crystal; space group; case; measured; functional; ΘD (elastic) [K]
beta-yttrium pyrosilicate; -; -; -; r2SCAN; 559.7
Rb2Cs2HFBr2; P2/m; -; -; PBEsol; 136.4
TaNb2MoC4; Pmm2; -; -; PBEsol; 699.5
CuNa4RbO2Se; P4/mmm; -; -; HSE12; 278.3
LiMgInO3; Imm2; -; -; PBEsol; 603.0
GaAgGeSe4; I-4; -; -; HSE06; 212.2
marcasite iron(II) disulfide; -; at 4 GPa; FeS2 (phase not stated) at ambient pressure: Debye temperature = 645 K (22 to 57 K, calorimetric, mean value fitted over temperature range); PBEsol; 743.5
LuTeCl; P4/nmm; -; -; r2SCAN; 236.6
ordered MgSnP0.5As1.5; C2; -; -; PBEsol; 257.7
PbSrBa2Se4; P2/m; -; -; PBEsol; 215.2
LiYS2; P-3m1; -; -; SOGGA; 367.6
CdK2Cl4; C2/m; -; -; PET-OMAD-S (machine-learned potential); 191.2
WTa2GeSi5; C2; -; -; PBEsol; 528.4
TiTaCN; Pmn21; -; -; PBEsol; 597.9
Pb3ZrHf2; Cmmm; -; -; HSE06; 208.2
Ba4SSe3; R-3m; -; -; PBEsol; 221.8